1. Ru(0001), with a full layer of H in fcc hollows versus amorphous HfO2 with 6.7 OH per nm², initial uptake of MoO2Cl2 after the inhibitor (dimethylamino)trimethylsilane (100 Pa; a full layer wherever it stays), precursor at 10 Pa: transition-state theory on r2SCAN+rVV10 (no better than guessing on published processes) (remark: this method missed its lab check on sticking probabilities; first steps on ideal surfaces, not a film's selectivity; one patch of a glass that a learned potential made; the limits are for a further step that takes 1 s or no time; this approach missed its lab check on selectivity) lower limit of log10 of the uptake rate on H-covered Ru over that on HfO2 (250 °C) -12.3, upper limit of log10 of the uptake rate on H-covered Ru over that on HfO2 (250 °C) -7.6